Simulation summary

CrNiPt3 [Cmcm]
functional: r2SCAN with spin–orbit coupling
Ni orbital moment for magnetization along the a axis: -0.018 Bohr magnetons
Ni orbital magnetic moment (spin quantization axis along c): -0.006 Bohr magnetons

Ir6In5B2 [P-62m]
functional: r²SCAN
V_zz at the Ir nucleus: -28.0 ×10²¹ V/m²
Ir quadrupolar asymmetry parameter η_Q: 0.77
magnitude of e²qQ/h at the Ir site: 553 MHz
max. NQR freq. (Ir): 303 MHz

FeOF [P21/c]
functional: r2SCAN with spin–orbit coupling
Fe orbital magnetic moment (spin quantization axis along [1 0 0.86]): 0.016 Bohr magnetons
O orbital magnetic moment (spin quantization axis along [1 0 0.86]): -0.002 Bohr magnetons
m_orb(Fe) for M ∥ b: 0.016 Bohr magnetons
m_orb(O) for M ∥ b: 0.002 Bohr magnetons

Ca2MnSb2 [Cmc21]
functional: r2SCAN with spin–orbit coupling
Mn orbital magnetic moment (spin quantization axis along c): 0.032 Bohr magnetons
Mn orbital magnetic moment (spin quantization axis along [−0.11 1 0]): 0.030 Bohr magnetons

SrBiPtO6 [P312]
functional: HSE06
largest absolute integrated magnetization in any Pt atomic sphere: 0.39 Bohr magnetons
largest absolute integrated magnetization in any O atomic sphere: 0.23 Bohr magnetons

CaZrAu2Ga2 [P-6m2]
functional: r²SCAN
V_zz at the Au nucleus: 39.4 ×10²¹ V/m²
Au quadrupolar asymmetry parameter η_Q: 0.00
magnitude of e²qQ/h at the Au site: 522 MHz
max. NQR freq. (Au): 261 MHz

Li4Ba3Sb4 [Immm], CB electrons
functional: HSE06 with spin–orbit coupling
thermopower at 600 K for a doping level of 1e+18 cm⁻³: -5 μV/K

Sr2RhIr [Amm2]
functional: r²SCAN
fraction of daylight transmitted by a 10-nm-thick film: 35 %

Fe3Sn in contact with ZnO(0001)
functional: r2SCAN with HSE06 band edges
remark: this method failed its lab check
electron barrier height: -0.08 eV

V4Co5 [I4/mmm]
functional: r2SCAN with spin–orbit coupling
V orbital magnetic moment (spin quantization axis along c): 0.002 Bohr magnetons

Y2AuGa3 [Cm], 197Au Mössbauer spectrum
functional: r²SCAN
ΔE_Q(Au): 2.07 mm/s
V_zz at the Au nucleus: 18.6 ×10²¹ V/m²
Au quadrupolar asymmetry parameter η_Q: 0.56

V5Al2 [C2/m]
functional: r2SCAN with spin–orbit coupling
magneto-crystalline anisotropy energy density K_MCA: 0.085 MJ/m³
magneto-crystalline anisotropy energy E_MCA: 0.013 meV per magnetic atom